Crystal, Symmetry, Case, Theory, Remark, Result
Nb3S4, "P63/m, hexagonal", -, DFT-r2SCAN, -, % change in a per 1% change in cell volume 0.44; percent change in lattice parameter c per 1% change in volume 0.12
CuCoZrS4, "Imma, orthorhombic", conduction electrons, r2SCAN+SOC, "The undoped crystal's own electrons and holes change the coefficient by 10 μV/K or more up to 10¹⁸ per cm³ at 300 K, up to 10²⁰ at 600 K and up to 10²⁰ at 900 K, and the second set's often at heavier doping and lower temperature too. Those values hang on the gap, and on giving electrons and holes the same relaxation time. r2SCAN usually makes a gap too narrow", max. power factor/τ (T = 300 K) 16 ×10¹⁰ W/(m K² s); max. power factor/τ (T = 600 K) 46 ×10¹⁰ W/(m K² s); max. power factor/τ (T = 900 K) 62 ×10¹⁰ W/(m K² s)